First-principles data

Crystal	Symmetry	Functional	ΔH$_f$ [eV per atom]
InZn$_3$Zr$_2$	No. 69	r²SCAN	-0.35
Ba2AlTaO6	R-3m	r²SCAN	-3.27
Zr$_4$SiC$_2$As	No. 187	r²SCAN	-0.98
CoTi$_3$Zr$_3$As$_2$	No. 189	r²SCAN	-0.81